| Crystal | Space group | Theory | Bulk modulus [GPa] | experimental value |
|---|---|---|---|---|
| half-Heusler ZrPdGe | - | r²SCAN | 142 | - |
| CuAu2TaTe4 | No. 111 | r²SCAN | 32 | - |
| LiNbCoGa | No. 216 | r²SCAN | 160 | - |
| Ba(O2)3 | No. 15 | r²SCAN | 25 | - |
| Co4Ni3Cu | No. 139 | r²SCAN | 211 | - |
| LiScS2 | R-3m | r²SCAN | 59 | - |
| NiIn2O4 | No. 91 | r2SCAN+U | 169 | - |
| Ti2Nb2O9 | No. 59 | r²SCAN | 124 | - |
| Li2NiSi | No. 216 | PBEsol | 92 | - |
| Cs3Bi2V2O8(AsO4) | C2/c | PBEsol | 41 | - |
| Sr2Rh3Ir2B4 | No. 65 | r²SCAN | 153 | - |
| Ag4CdSn | No. 216 | r²SCAN | 80 | - |
| ScAl20N19 | No. 156 | r²SCAN | 189 | - |
| K2LiCoH6 | No. 58 | r2SCAN+rVV10 | 25 | - |
| ThWN3 | Pm-3m | r²SCAN | 288 | - |
| Hf6Ga2O | Fm-3m | r²SCAN | 136 | - |
| Cu6AgZn6 | No. 139 | r²SCAN | 131 | - |
| MnV2O6 | No. 12 | r2SCAN+U | 39 | - |
| In4As3Se | No. 121 | r2SCAN+rVV10 | 50 | - |
| HfFe6Sn6 | P6/mmm | r²SCAN | 114 | - |
| TiNi4H | No. 65 | r²SCAN | 212 | - |
| Li3Zr2NbIrPt2Ga3 | No. 44 | r²SCAN | 153 | - |
| HfTaN | No. 156 | PBEsol | 244 | - |
| Co6NiCuB4 | No. 6 | r²SCAN | 257 | - |
| beta-brass (CuZn) | - | r²SCAN | 136 | bulk modulus 116.2 GPa (298 K, adiabatic) |
| NaAl4Mo3Re4O27 | No. 26 | r²SCAN | 112 | - |
| La3ZnTiS7 | No. 173 | r²SCAN | 53 | - |
| MgZn2O3 | No. 71 | r²SCAN | 183 | - |
| Ni5O8 | P-1 | r2SCAN+U | 183 | - |
| Na3VOS3 | R3m | r2SCAN+rVV10 | 30 | - |
| Lu7ThV5Re2OsB32 | No. 6 | r²SCAN | 227 | - |
| CuGeAsSe | No. 160 | r²SCAN | 70 | - |